With r2SCAN+rVV10, we obtain for Na(100) (Im-3m) on top of Zr2Si(001) (I4/mcm) a work of interfacial separation of 1.23 J/m2, a shortest interfacial contact distance of 3.26 Å and a Φ(film) − Φ(substrate) of -1.41 eV. Calculations on Ta2GaC(0001) (P63/mmc) on top of Ag2BaS2(10-11) (P-3m1) with r2SCAN+rVV10 (remark: this method failed a lab check: work of separation) yield a work of interfacial separation of 1.90 J/m2. Calculations on Ti(0001) on YOF(0001) (rhombohedral oxyfluoride structure) with r2SCAN+rVV10 (remark: this method failed a lab check: a work of adhesion's change between two substrates) yield a work of separation (WoS) of 1.03 J/m2, a work of adhesion (limited to the metal's work of cohesion) of 1.03 J/m2 and a Young's contact angle of 125 degrees. With r2SCAN+rVV10, we obtain for Pca21 HfO2(110) on F-43m BN(110) a work of interfacial separation of 2.60 J/m2, a shortest interfacial contact distance of 1.55 Å and an interface dipole of -3.16 eV. With r2SCAN+rVV10, we obtain for IrO2(100) (P42/mnm) on top of AlInP2(100) (P-4m2) [zincblende (110)], coincidence cell 2 (remark: this method failed a lab check: work of separation) a work of interfacial separation of 2.99 J/m2. With r2SCAN+rVV10, we obtain for Be(0001) (P63/mmc) on top of TaSb2(20-1) (C2/m) a work of interfacial separation of 1.42 J/m2, a shortest interfacial contact distance of 2.39 Å and a Φ(film) − Φ(substrate) of 0.523 eV. With r2SCAN+rVV10, we obtain for Pb3O4(100) (Pbam) on top of SrCN2(01-12) (R-3m) a work of interfacial separation of 0.629 J/m2, a shortest interfacial contact distance of 2.39 Å and an interface dipole of 0.947 eV. Calculations on Ni3P(110) (I-4) on top of TiPtSn(110) (F-43m) with r2SCAN+rVV10 (remark: this method failed a lab check: work of separation) yield a work of interfacial separation of 2.77 J/m2.